Computed values

trigonal TiZrHfS6 in #156
functional: MACE-MPA-0 (machine-learned potential)
frequency of the lowest Γ-point optical mode (negative values denote imaginary frequencies): 35.52 cm^-1

hexagonal barium monosulfide in #194, +2.4% uniaxial strain along [1-100]
functional: PET-OMat-S (machine-learned potential)
frequency of the lowest Γ-point optical mode (negative values denote imaginary frequencies): 40.18 cm^-1

rhombohedral Fe2BiLaO6 in #146
functional: GGA-PBE
formation energy: -1.82 eV atom⁻¹

Sc2Ni2N3Cl3 in P-6m2
functional: revPBE
theoretical band gap: 0.00 eV

tetragonal zirconium(IV) oxide in #137, +2.4% biaxial strain in the (001) plane
functional: GW (G₀W₀@LDA)
theoretical E_g (direct): 5.297 eV
experiment: ZrO2 (tetragonal, P42/nmc): smallest direct gap = 5.87 eV (film, nanostructure, 5 nm layers in Al2O3 nanolaminate, Al2O3 absorption subtracted, optical transmission and reflection)

monoclinic ordered InP0.125As0.875 in #6
functional: PET-OMAD-S (machine-learned potential)
Voigt–Reuss–Hill shear modulus: 26.49 GPa
Young's modulus (Voigt–Reuss–Hill average): 68.52 GPa
Poisson's ratio from the Hill-averaged bulk and shear moduli: 0.293
hardness (Vickers, empirical estimate): 4.000 GPa
v_L (polycrystal): 4.064 km s⁻¹
polycrystalline transverse sound velocity: 2.198 km s⁻¹

rhombohedral NbNaS3 in #161
functional: MACE-MPA-0+D3(BJ) (machine-learned potential)
frequency of the lowest Γ-point optical mode (negative values denote imaginary frequencies): 55.58 cm^-1

orthorhombic ordered Cd0.5Hg0.5Se0.25S0.25Te0.5 in #25, -2.25% biaxial strain in the (010) plane
functional: r²SCAN
remark: doubtful: so small a gap may close between the k-points
theoretical band gap: 0.06 eV

rhombohedral NiFeInO4 in #160
functional: MACE-MPA-0 (machine-learned potential)
compression modulus: 139 GPa

zinc-blende cadmium(II) telluride in #216, +1% biaxial strain in the (111) plane
functional: CHGNet 0.3.0+D3(BJ) (machine-learned potential)
frequency of the lowest Γ-point optical mode (negative values denote imaginary frequencies): 110.2 cm^-1

tetragonal Al8Mn4Lu in #139
functional: GGA-PBE
net magnetic moment μ: 0.00 Bohr magnetons per atom

orthorhombic PHF2 in #19, -1.5% biaxial strain in the (001) plane
functional: r2SCAN+D3(BJ)
remark: doubtful
conduction-band effective mass: 0.73 m₀

orthorhombic ordered Zr0.5Ti0.5VO4 in #21, -1.5% uniaxial strain along [100]
functional: GGA-PBEsol
longest V–neighbour distance in the first coordination sphere: 1.934 angstrom
mean ε_trans: 0.656 %

tetragonal CoFeLa2Si2 in #115
functional: PET-OMat-S (machine-learned potential)
formation energy: -0.63 eV atom⁻¹

tetragonal C5SiN8 in #82
functional: GGA-PBEsol
conduction-band effective mass: 0.61 m₀

orthorhombic SnSi2 in #74, on the lattice of GeSi2
functional: GGA-PBEsol
⟨d_NN⟩: 2.331 angstrom
average nearest-neighbor distance at the 4-coordinate Sn site: 2.532 angstrom